DFT results

According to HSE, Sr4IrAu (P4/mmm) has a cell volume per atom of 35 Å³ per atom.
According to GGA-PBEsol, CuRhMo6 (Pm-3) has a mean density of states in a window of roughly ±0.2 eV centred on EF of 1.099 states/eV per atom, a Voigt–Reuss–Hill shear modulus of 93.96 GPa, a Young's modulus (Voigt–Reuss–Hill average) of 252.5 GPa, a second-order elastic constant C11 of 488.0 GPa, a second-order elastic constant C12 of 160.5 GPa and a second-order elastic constant C44 of 63.64 GPa.
According to MACE-MPA-0 (machine-learned potential), Au4SrBa (Immm) has a Voigt–Reuss–Hill shear modulus of 14.96 GPa, a Young's modulus (Voigt–Reuss–Hill average) of 40.35 GPa, a Poisson's ratio (Voigt–Reuss–Hill average) of 0.349, a polycrystalline longitudinal sound velocity of 2.542 km/s, an aggregate shear-wave velocity VS of 1.225 km/s and a Debye temperature from elastic constants of 134.8 K.
According to MACE-MPA-0 (machine-learned potential), AlGaSSe2 (Cc) has a Voigt–Reuss–Hill shear modulus of 9.74 GPa, a Young's modulus (Voigt–Reuss–Hill average) of 25.95 GPa, a Γ-point frequency of the computational cell's topmost phonon branch of 449.0 cm^-1, an excess enthalpy over a mechanical mixture of I41md Ga2SSe2 and I41md Al2SSe2 of 2.958 meV per atom, a Poisson's ratio (Voigt–Reuss–Hill average) of 0.332 and a polycrystalline longitudinal sound velocity of 3.394 km/s.